Computed values

1. NiPtSi2 (No. 26), using the IrPtSi2 cell parameters: r2SCAN meta-GGA K0 117 GPa
2. PdSbSr (No. 194): SevenNet-0 (machine-learned potential) K0 54 GPa